Computed values

isolated slab with 6 metal-atom layers built from bulk P42/nmc Hf₀.₅Zr₀.₅O₂ in the (101) orientation, indexed on a 3.6 × 3.6 × 5.2 Å cell, Hf and Zr in alternate planes, bare, doped with 2 Sc for Hf and 1 O vacancy per 45 Å² cell, dopants in the outermost cation layer; one-shot HSE06 on r2SCAN+rVV10 orbitals and geometries (remark: the same calculation in r2SCAN+rVV10 missed its lab check; the doped film is only metastable; the doped film is only metastable with the dopants in the middle; includes a rearrangement of a face with the dopants in the middle); segregation energy from the film's middle (negative if favorable) -0.497 eV per Sc
freestanding rutile-type TiO₂ (P42/mnm) nanosheet with (110) faces and a thickness of 6 cation layers, 2×1 cell, bare, doped with 2 Sc for Ti and 1 O vacancy per 38 Å² cell, dopants in the second cation layer; PBEsol on r2SCAN+rVV10 geometries (remark: the same calculation in r2SCAN+rVV10 missed its lab check); segregation energy from the film's middle (negative if favorable) -0.197 eV per Sc
freestanding ZrO₂ membrane with (001) faces and 6 cation layers, derived from the monoclinic P21/c polymorph, 2×1 cell, bare, doped with 2 Sc for Zr and 1 O vacancy per 54 Å² cell, dopants in the outermost cation layer; r2SCAN on r2SCAN+rVV10 geometries (remark: the same calculation in r2SCAN+rVV10 missed its lab check; the doped film is only metastable with the dopants in the middle; includes a rearrangement of a face with the dopants in the middle); segregation energy from the film's middle (negative if favorable) -0.669 eV per Sc